DFT results

aluminium nitride (AlN), pair made of a B dopant on an Al site and a Ca dopant on an Al site (B_Al–Ca_Al), charge -1, atom: B with 3 N at 1.45 to 1.57 Å, part of the defect by r²SCAN ΔSCF (remark: such values missed their lab check, which had only other elements) → B 1s core-level binding energy shift relative to substitutional B on the Al site in charge state 0 -0.82 eV, initial-state B 1s binding-energy shift with respect to the B_Al defect with charge 0 -0.95 eV, final-state contribution to the B 1s core-level shift relative to B on the Al site in charge state 0 0.13 eV